Q: What does r2SCAN+rVV10 give for a single Ta atom adsorbed at the B step edge (triangular microfacet) of Cu(111) (remark: the adatom is metastable, as it's lower once it enters or rearranges the surface; functionals disagree on its spin)?
A: The energy at the step's foot relative to the terrace is -1.264 eV.

Task: estimate the PBEsol result for a single Rh adatom at a B-type step on Rh(111) with Mn in every other edge site (remark: the adatom is metastable, as it's lower once it enters or rearranges the surface; the added element's arrangement is assumed).
Answer: energy at the step's foot relative to the terrace -0.997 eV

Task: estimate the r2SCAN+rVV10 result for a single Ir adatom at an Ni-substituted A-type step of Ir(111), with every second edge atom replaced by Ni (remark: the adatom is metastable, as it's lower once it enters or rearranges the surface; the slab's magnetism may be an artefact; the added element's arrangement is assumed).
Answer: energy at the step's foot relative to the terrace -1.384 eV